First-principles data

## MnFe5Ni6 (space group P4/mmm)
MACE-MPA-0 (machine-learned potential) results
remark: without LO-TO splitting
highest zone-center phonon: 254 cm⁻¹

## AlInO3 (space group No. 74)
PBEsol results
remark: without LO-TO splitting
highest zone-center phonon: 715 cm⁻¹